{"compound": "wurtzite AlN", "space_group": "P63mc", "system": "(10-10) surface, 13.5 Å film", "method": "HSE06@PBE", "IP [eV]": 6.60, "experiment": "AlN (P63mc): ionisation energy 9.5 eV (air-exposed epitaxial film, unchanged after sputter and anneal, synchrotron ARUPS)"}
{"compound": "SnSiO4", "space_group": "P-421m", "system": "(100) surface, 8.9 Å film", "method": "HSE03", "IP [eV]": 8.78}
{"compound": "orthorhombic TiSiO₄", "space_group": "Cmmm", "system": "(010) facet, 9.4 Å film", "method": "DFT (PBE)", "IP [eV]": 7.29}
{"compound": "alpha-cristobalite SiO2", "space_group": "P41212", "system": "(001) surface, 7.0 Å film", "method": "DFT-LDA", "IP [eV]": 8.37, "experiment": "SiO2 (amorphous): ionisation energy 9.4 eV"}
{"compound": "trigonal Y₂O₂S", "system": "(112̄0) facet, 5.6 Å film", "method": "DFT-LDA", "IP [eV]": 4.45}
{"compound": "γ-P₃N₅", "system": "(100) facet, 5.2 Å film", "method": "DFT (PBEsol)", "IP [eV]": 5.66}
{"compound": "trigonal GaAl₂As₃", "space_group": "P3m1", "system": "(112̄0) facet, 10.1 Å film", "method": "r2SCAN meta-GGA", "IP [eV]": 5.47}
{"compound": "orthorhombic Ga₂AlAs₃", "space_group": "Imm2", "system": "(010) facet, 12.1 Å film", "method": "DFT-LDA", "IP [eV]": 5.19}
{"compound": "rhombohedral GaS", "space_group": "R3̄m", "system": "free-standing 2D crystal, 2 layers", "method": "PBE+D4", "IP [eV]": 5.93, "experiment": "GaS (P63/mmc): ionisation energy 6.5 eV"}
{"compound": "rhombohedral ordered AlP₀.₅Sb₀.₅", "space_group": "R3m", "system": "(112̄0) facet, 6.2 Å film", "method": "r2SCAN+D3(BJ)", "IP [eV]": 5.31}
{"compound": "SnSi2", "space_group": "C2/m", "system": "(100) surface, 18.5 Å film, hydrogen-capped", "method": "DFT (PBE)", "IP [eV]": 4.40}
{"compound": "SnGeSeO₃", "system": "free-standing 2D crystal", "method": "HSE06 hybrid DFT", "IP [eV]": 7.48}
{"compound": "monoclinic KSb₂", "space_group": "C2/m", "system": "(010) facet, 8.4 Å film", "method": "PBE+D3(BJ)", "IP [eV]": 3.90}
{"compound": "orthorhombic Sb₂SSeI₂", "space_group": "Pmc2₁", "system": "free-standing 2D crystal, 1 layer", "method": "DFT-LDA", "IP [eV]": 5.99}
{"compound": "monoclinic GeSiN₂O", "space_group": "Cc", "system": "(010) facet, 11.3 Å film", "method": "PBE0@PBE", "IP [eV]": 7.90}
{"compound": "monoclinic TaVO₅", "space_group": "P2₁/m", "system": "(010) facet, 3.7 Å film", "method": "HSE06 hybrid DFT", "IP [eV]": 7.93}
{"compound": "monoclinic HfO₂", "space_group": "P2₁/c", "system": "(001) facet, 7.9 Å film", "method": "DFT (PBE)", "remark": "doubtful: the cells may differ in a second way, such as a distortion that only some of them made, so their differences needn't come from the stated change", "IP [eV]": 7.16}
{"compound": "monoclinic ZrSn₂Se₆", "space_group": "C2/m", "system": "free-standing 2D crystal, 2 layers", "method": "rev-vdW-DF2", "IP [eV]": 6.03}
{"compound": "rhombohedral ordered Sn₀.₅Ge₀.₂₅Si₀.₂₅", "space_group": "R3m", "system": "(112̄0) facet, 4.2 Å film, hydrogen-capped", "method": "DFT (PBEsol)", "IP [eV]": 4.98}
{"compound": "trigonal ordered CdSe₀.₅Te₀.₅", "space_group": "P3m1", "system": "(112̄0) facet, 6.7 Å film", "method": "SCAN", "IP [eV]": 5.83}
{"compound": "monoclinic Sn₃S₂Se₄", "space_group": "C2/m", "system": "free-standing 2D crystal, 2 layers", "method": "HSE06@PBE", "IP [eV]": 6.55}
{"compound": "SnSi2CGe2", "space_group": "Cm", "system": "(010) surface, 3.7 Å film", "method": "DFT (PBE)", "IP [eV]": 4.80}
{"compound": "LiCl", "system": "thin (110)-oriented layer, about 7 Å thick, with Ag for the outermost Li", "method": "DFT (PBE)", "IP [eV]": 6.01}
{"compound": "wolframite-type ScTaO₄", "space_group": "P2/c", "system": "(010) facet, 17.0 Å film", "method": "DFT (PBEsol)", "IP [eV]": 7.03}
{"compound": "orthorhombic Ga₃PAs₂", "space_group": "Imm2", "system": "(010) facet, 12.0 Å film", "method": "r2SCAN meta-GGA", "IP [eV]": 5.30}
{"compound": "rhombohedral ordered Mg₀.₅Zn₀.₅O", "space_group": "R3̄m", "system": "(101̄0) facet, 3.5 Å film", "method": "HSE06@PBE", "IP [eV]": 6.77}
{"compound": "β-Si3N4", "space_group": "P63/m", "system": "(0001) surface, 7.3 Å film", "method": "HSE03", "IP [eV]": 6.47}
{"compound": "Al4PAs3", "space_group": "Cm", "system": "(010) surface, 4.0 Å film", "method": "HSE06@PBE", "IP [eV]": 6.17}
{"compound": "BiSbTe3", "space_group": "R3m", "system": "sheet, 3 layers", "method": "PBE+D3(BJ)", "remark": "doubtful", "IP [eV]": 4.80}
{"compound": "In₂GaSe₃", "system": "free-standing 2D crystal", "method": "DFT-LDA", "IP [eV]": 5.88}
{"compound": "monoclinic AlBN₂", "space_group": "Cm", "system": "(010) facet, 5.4 Å film", "method": "HSE06@PBE", "IP [eV]": 5.92}
{"compound": "WZ InP", "system": "(101̄0) facet, 3.6 Å film", "method": "r2SCAN meta-GGA", "IP [eV]": 5.45, "experiment": "InP (phase not stated): ionisation energy 5.69 eV (photothreshold)"}